Compound	Symmetry	Method	Result
YCuAl	P-62m, hexagonal	r2SCAN	percentage change in lattice constant a for a volume change of 1% 0.34; Δc/c0 in percent at a ΔV/V0 of 1% 0.32
Ba5V5O14	C2/m, monoclinic	r2SCAN+U	percentage change in lattice constant a for a volume change of 1% 0.36; Δb/b (%) per 1% ΔV/V 0.35; Δc/c0 in percent at a ΔV/V0 of 1% 0.29
YCo3Ga2	P6/mmm, hexagonal	r2SCAN	percentage change in lattice constant a for a volume change of 1% 0.33; Δc/c0 in percent at a ΔV/V0 of 1% 0.35
Sn2MoO6	P42/mnm, tetragonal	r2SCAN+U	percentage change in lattice constant a for a volume change of 1% 0.40; Δc/c0 in percent at a ΔV/V0 of 1% 0.21
ScTi2N3	Immm, orthorhombic	r2SCAN	percentage change in lattice constant a for a volume change of 1% 0.33; Δb/b (%) per 1% ΔV/V 0.34; Δc/c0 in percent at a ΔV/V0 of 1% 0.34
YCoSi2	Cmcm, orthorhombic	r2SCAN	percentage change in lattice constant a for a volume change of 1% 0.45; Δb/b (%) per 1% ΔV/V 0.26; Δc/c0 in percent at a ΔV/V0 of 1% 0.29
NiAs-type titanium(II) selenide	-	r2SCAN	percentage change in lattice constant a for a volume change of 1% 0.47; Δc/c0 in percent at a ΔV/V0 of 1% 0.07
Co2Al9	P21/c, monoclinic	r2SCAN	percentage change in lattice constant a for a volume change of 1% 0.35; Δb/b (%) per 1% ΔV/V 0.31; Δc/c0 in percent at a ΔV/V0 of 1% 0.33
CaCuP2O7	P21/c, monoclinic	r2SCAN	percentage change in lattice constant a for a volume change of 1% 0.32; Δb/b (%) per 1% ΔV/V 0.24; Δc/c0 in percent at a ΔV/V0 of 1% 0.32
Mo2S3 (molybdenum(III) sulfide)	P21/m, monoclinic	r2SCAN	percentage change in lattice constant a for a volume change of 1% 0.39; Δb/b (%) per 1% ΔV/V 0.26; Δc/c0 in percent at a ΔV/V0 of 1% 0.38
BaTaO2N (BTON)	P4/mmm, tetragonal	r2SCAN	percentage change in lattice constant a for a volume change of 1% 0.35; Δc/c0 in percent at a ΔV/V0 of 1% 0.29
CaSn2O3	Pnma, orthorhombic	r2SCAN+rVV10	percentage change in lattice constant a for a volume change of 1% 0.11; Δb/b (%) per 1% ΔV/V 0.54; Δc/c0 in percent at a ΔV/V0 of 1% 0.34
Ba3Hf2O7	I4/mmm, tetragonal	r2SCAN	percentage change in lattice constant a for a volume change of 1% 0.31; Δc/c0 in percent at a ΔV/V0 of 1% 0.39
BaTi6O13 (barium hexatitanate)	P-1, triclinic	r2SCAN	percentage change in lattice constant a for a volume change of 1% 0.37; Δb/b (%) per 1% ΔV/V 0.33; Δc/c0 in percent at a ΔV/V0 of 1% 0.37
CaV4O9	P4/n	r2SCAN+U	percentage change in lattice constant a for a volume change of 1% 0.09; Δc/c0 in percent at a ΔV/V0 of 1% 0.82
Pt2Te3	R-3m, rhombohedral	r2SCAN+rVV10	percentage change in lattice constant a for a volume change of 1% 0.10; Δc/c0 in percent at a ΔV/V0 of 1% 0.80